First-principles data

* Bi1 Ga1 Mg2 O6 [#146], (11-23) face: r²SCAN (remark: may be polar) surface energy per unit area 1.33 J m⁻²
* c-Zr3N4 [I-43d], (411) surface: r²SCAN (remark: may be polar) surface energy per unit area 2.25 J m⁻²